First-principles data

compound; space group; system; method; outward relaxation perpendicular to the vicinal surface relative to the bulk-terminated position [Å]; mean bond-length relaxation (d − d_bulk)/d_bulk [%]; centre of the occupied d band (ε_d − E_F) [eV]
RuAl; Pm-3m; step along [011] on the Al-ended (100) surface, unreconstructed, one layer high, from the vicinal (5 -1 1) surface with terraces 10.5 Å wide, lowest-energy edge termination in PBEsol at midway chemical potentials, whose least coordinated atom is Al with 6 neighbours, stoichiometric, for the Ru atom with 10 neighbours within 3.09 Å; DFT-PBEsol; -0.03; -1.9; -2.12